Q: What does LDA give for a (001) superlattice of rock-salt MgO and CaO (2 and 2 cation planes in turn, stress-free) (remark: not checked against measurements)?
A: The energy relative to 0.5 rock-salt MgO + 0.5 rock-salt CaO is 206.1 meV per formula unit.

Q: What does r2SCAN+rVV10 give for a rock-salt MgO supercell with 8 of its 16 Mg atoms replaced by Ca (one quasi-random cell, stress-free) (remark: not checked against measurements)?
A: The energy relative to 0.5 rock-salt MgO + 0.5 rock-salt CaO is 239.5 meV per formula unit.